Simulation summary

Crystal; Space group; Method; r2SCAN electron-phonon resistivity at 300 K in the lowest-resistivity direction [μΩ cm]; r2SCAN electrical resistivity anisotropy ratio (max/min); Electrical resistivity due to phonon scattering at 77 K, calculated with Ziman's formula and the r2SCAN functional [μΩ cm]; r2SCAN relative temperature coefficient of the electron-phonon resistivity, d(ln ρ)/dT, at 300 K [% per K]; r2SCAN Drude scattering time τ at 300 K [fs]; Unscreened plasma frequency ω_p from the r²SCAN functional [eV]
BaMg5Sn2; Immm; r2SCAN; 58.82; 1.52; 12.01; 0.359; 16.1; 2.07